Simulation summary

r²SCAN on HSE06 geometries run on beta-Ga2O3 (space group #12), Ca–Hf defect pair (Ca_{Ga}–Hf_{Ga}), charge +1, spin 1/2, on the Ga site with 6 O at a mean 2.00 Å and the Ga site with 6 O at a mean 2.00 Å, about C1 symmetry, nucleus: Ga with 4 O at 1.80 to 1.91 Å, 1.91 Å from the atom with the most spin (remark: the isotropic part lacks core polarization; in a test radical the isotropic part was over 25% off the all-electron value) finished: ⁶⁹Ga isotropic hyperfine coupling = -73.8 MHz, ⁶⁹Ga anisotropic hyperfine parameter b (A∥ = a + 2b) = 1.45 MHz
r²SCAN on HSE06 geometries run on wurtzite GaN, substitutional Ru on the Ga site, charge +2, spin 1/2, about Cs symmetry, nucleus: Ga with 4 N at 1.92 to 2.02 Å, 3.24 Å from the atom with the most spin, mean of 2 alike (remark: the isotropic part lacks core polarization; in a test radical the isotropic part was over 25% off the all-electron value) finished: ⁶⁹Ga isotropic hyperfine coupling = 5.99 MHz, ⁶⁹Ga anisotropic hyperfine parameter b (A∥ = a + 2b) = 1.87 MHz